Computed values

When MoNbW2C2 (Pm) is calculated with r²SCAN, the formation energy is -0.21 eV/atom. When tetragonal GaCd2AgSe4 (I-42m) is calculated with OFR2, the mean electron effective mass is 0.07 m_e. We ran r²SCAN on monoclinic TaCsOCl4 (C2) and found that its mean electronic relative permittivity is 3.183 and its long-wavelength refractive index (mean over directions) is 1.784. We ran GGA-PBEsol on tetragonal ZnIr2Si (P4/mmm) and found that its formation energy is -0.48 eV/atom. We ran r2SCAN+SOC on tetragonal HgTi8 (I4/mmm) and found that its formation energy is -0.04 eV/atom. When Sc4PtAg3 (P4/mmm) is calculated with HSE, the calculated band gap is 0.00 eV. We ran GGA-PBEsol on hexagonal Al3Cu2PdZr3 (P-62m) and found that its lowest optical phonon at the zone centre (negative if imaginary) is 131.8 cm⁻¹, its resistivity from phonons at 300 K (in the basal plane) is 66.01 μΩ cm, its resistivity from phonons at 300 K (along c) is 36.05 μΩ cm, its electron-phonon coupling constant λ is 0.288 and its electrons' mean free path at 300 K is 5.236 nm. We ran r2SCAN+D3(BJ)-ATM on triclinic GaPTe2Se2 (P1) and found that its mean electronic relative permittivity is 8.197 and its long-wavelength refractive index (mean over directions) is 2.863.